reaction Ru(Me-amd)2(CO)2* + O* → Ru(CH3NC(CH3)NCH2)(Me-amd)(CO)2* + OH* on Ru(10-11), Me-amd: N,N'-dimethylacetamidinate
functional: r2SCAN+rVV10//rev-vdW-DF2
remark: this method puts whole depositions too far uphill
reaction energy (each species adsorbed separately): -0.10 eV

baddeleyite-type HfO₂, As_Hf center, charge +1, atom: O with 1 As at 1.81 Å and 2 Hf at 2.13 to 2.20 Å, 1.8 Å from the defect
functional: PBEsol ΔSCF on r2SCAN geometries
remark: such values missed their lab check
core-level O 1s binding-energy shift (relative to the same site in the perfect crystal): 0.85 eV
core-level O 1s binding-energy shift (relative to the mean over O's sites in the perfect crystal): 0.62 eV

Hf₀.₅Zr₀.₅O₂:Te (Pca2₁, Te on 6.25% of cation sites), zero stress, single Hf₁₅Zr₁₅Te₂O₆₄ SQS, homogeneous polarization switching via Pbcm, O ions crossing the cation planes
functional: r2SCAN+rVV10
mean travel of the anions relative to the cations: 0.712 Å
effective charge of an anion over its travel: -2.09 e

bare amorphous InGaZnO₄ substrate, C atom (bonded to H, 2 C and Ru; one of 10 alike) of intact adsorbed RuCp2, coverage = 0.86/nm2
functional: PBEsol ΔSCF on r2SCAN+rVV10 geometries
remark: its lab check passed, but had no case like this; one small patch, and a learned potential made the glass; a bond of the surface opens
core-level C 1s binding energy (from the vacuum level of the adsorbate-free surface, calibrated to one measured line): 291.29 eV

amorphous Si3N4 with 4.3 NH2 and 4.3 NH per nm², reaction [C5H7O2]* + HfCpCl3 → Cl* + [C5H7O2]Hf(C5H5)Cl2 (HfCpCl3 = trichloro(cyclopentadienyl)hafnium) at a full inhibitor layer of acetylacetone (enol) (bound by Hacac + NH2* → C5H7O2* + NH3; 3.4 per nm²), 1.16 nm² cell
functional: optB88-vdW//r2SCAN+rVV10
remark: not checked against measurements; from a constrained structure, not a true saddle; its edge-sharing tetrahedra may be unusually reactive; one patch of a glass that a learned potential made; the slab has a lower form
transition-state energy (relative to the separated reactants): 3.16 eV
activation barrier (from the adsorbed state): 4.39 eV

(113) twin boundary in TiSi₂ with the C54 structure, axes ordered a < b < c
functional: RPBE
remark: not checked against measurements
grain boundary energy: 1.250 J/m²

rutile-structured TiO₂ with Al-for-Ti and F-for-O substitutions (1 and 1, respectively, per 8-f.u. supercell), lowest-energy configuration found, (110) film under 0% biaxial strain, space group Cm
functional: DFT-LDA
remark: not checked against measurements
strain energy relative to the stress-free cell: 0.0 meV per formula unit
mean in-plane stress (positive if tensile): 0.0 GPa

monoclinic ZrO₂, Si_Zr center, spin state with total moment 1 μB for defect charge +1 and 0 μB for defect charge 0, metastable form of the defect at charge 0
functional: HISS
remark: it has rearranged away from the named sites; the host also self-traps holes; from an extrapolated curve; such barriers missed their lab check, and real ones can be far lower
classical capture barrier from the configuration-coordinate curves (hole capture at charge 0): 0.00 eV

Si:In (Fd-3m, [In] = 9.2×10²⁰ cm⁻³, 1.85% of Si sites), neutral dopants on a regular lattice, r2SCAN cell of the dopant-free crystal, SOC off
functional: LAK on r2SCAN geometries
remark: not checked against measurements; its carriers are neither clearly free nor bound; the valence band edge is ill-defined
computed mean energy of the impurity band in the gap (above the valence band edge): 0.05 eV
computed bottom of the impurity band in the gap (above the valence band edge): -0.15 eV
computed top of the impurity band in the gap (above the valence band edge): 0.33 eV
filling of the impurity band in the gap: 64 %
share on In of the impurity band in the gap: 17 %
share on In's neighbors of the impurity band in the gap: 25 %

reaction of HF with Sn(OH)₃–OSn(OH)₃ (model compound for SnO₂) that cleaves the Sn–O linkage in aqueous solution, pathway with the entering group first bound to the metal, at 1 M etchant with 2 more explicit waters
functional: LC-ωPBE-D3(BJ)/SMD//B3LYP-D4
remark: this method missed its lab check; includes the metal's uptake of water; the metal may hold too few waters; forms with a further bridge, which can be much lower, were left out
Gibbs energy of the reactant complex relative to the separated reactants (25 °C): -30.5 kJ/mol
Gibbs energy of the first transition state relative to the separated reactants (Sn-F forms and H transfer, 25 °C): -26.9 kJ/mol
Gibbs energy of the intermediate relative to the separated reactants (with the bond whole and a new group other than water on the metal, 25 °C): -93.2 kJ/mol
Gibbs energy of the second transition state relative to the separated reactants (Sn-O breaks, 25 °C): -50.3 kJ/mol
Gibbs energy of the product complex relative to the separated reactants (25 °C): -54.2 kJ/mol

formation of cyclo[C(CH₃)CH₂CH₂CH₂CH]* and H* from cyclo[C(CH₃)CH₂CH₂CH₂CH₂]* on the Rh(111) facet
functional: r2SCAN+rVV10//rev-vdW-DF2
remark: the same calculation in rev-vdW-DF2 missed its lab check; the slab's lower magnetic state isn't used
activation barrier from the adsorbed reactant: 0.23 eV

TiN(111)/m-HfO₂(001)/TiN(111) stack, N atom (bonded to 6 Ti at 2.10 to 2.18 Å; 3.6 Å into the electrode from the electrode's outer plane) in a stack
functional: r2SCAN meta-GGA
remark: one small model of the interface
Bader charge of N (ground state): -1.82 e

rocksalt-structured Ga₀.₇₅Sc₀.₂₅N with substitutional Y at a cation fraction of 12.5%, σ = 0, single SQS configuration, Ga₃₀Sc₁₂Y₆N₄₈
functional: r2SCAN meta-GGA
remark: not checked against measurements
lattice constant a: 4.433 Å

substitutional Si on the Sc site at the Σ5 (210)[001] symmetric tilt grain boundary in L1₂-ordered Al₃Sc, solute coverage of one atom per 1.12 nm²
functional: r2SCAN meta-GGA
remark: not checked against measurements
Rice-Wang change in the work of separation per solute atom (negative if embrittling) (solute left where the cleavage finds it): -0.28 eV
change in the work of separation per area (solute left where the cleavage finds it): -0.04 J/m²
free-surface segregation energy from a substitutional site in bulk Al3Sc (negative if bound) (solute left where the cleavage finds it): -1.59 eV

an isolated pair of neutral P and Cs atoms, lowest electronic state found, spin-unrestricted
functional: scalar-relativistic r2SCAN
net number of unpaired spins (1.2 Å apart): 0.00
net number of unpaired spins (1.3 Å apart): 0.00
net number of unpaired spins (1.4 Å apart): 0.00
net number of unpaired spins (1.5 Å apart): 0.00
net number of unpaired spins (1.6 Å apart): 0.00
net number of unpaired spins (1.8 Å apart): 0.00

hexagonal La2O3 (space group P-3m1), H migration by the interstitial mechanism, path: the lowest for long-range travel within one plane, charge +1
functional: HSE06 hybrid DFT
remark: not checked against measurements
migration barrier: 0.48 eV